SnGe4CSi14 in P1
functional: revPBE
remark: doubtful: it includes the strain energy of another functional's geometry
E_mix (ref. Ge2CSi7 and SnGe2Si7, both P1): 7.259 meV per atom